First-principles data

HSE06 on r²SCAN geometries gives a Ga atom (bonded to 4 O; 3.38 Å from the defect) at an O vacancy (charge 0; the missing O was bonded to 1 In, 1 Ga and 1 Zn; nearest metals Ga at 1.5 Å, In at 1.9 Å, Zn at 2.5 Å, Ga at 3.4 Å and Zn at 3.5 Å) in amorphous phase of In-Ga-Zn-O with 2:1:1 cation stoichiometry (remark: such values missed their lab check; a learned potential made the glass) a gallium-71 quadrupolar coupling C_Q of 17.4 MHz.